Simulation summary

compound, symmetry, system, method, calculated band gap [eV], lab value
hexagonal CoTiSi, P-62m, -, rSCAN, 0.0, -
WO3, Pm-3m, -3% uniaxial strain along [110], GGA-PBE, 0.5, "unstrained WO3 (monoclinic, P21/c): band gap 2.8 eV"